CaMg₅(CO₃)(PO₄)₃(OH) [P1̄] / r²SCAN+rVV10 shifted to the HSE06 gap / refractive index at 589 nm (at 26° from b) 1.60 / refractive index at 589 nm (at 23° from c) 1.63 / refractive index at 589 nm (at 34° from a) 1.64